Computed values

KCu4AsS4 (P21), Co on As's site by r2SCAN with HSE06 band edges (remark: further charges may be stable) => (0/-) level relative to the valence band maximum 1.16 eV, (0/-) level's depth below the conduction band minimum 1.09 eV, (-/2-) level relative to the valence band maximum 2.05 eV, (-/2-) level's depth below the conduction band minimum 0.20 eV